Calculated properties

When the chromium titanium hafnium nitride Cr2TiHf2N5 [Imm2] is calculated with SevenNet-0 (machine-learned potential), the bulk modulus B is 243 GPa.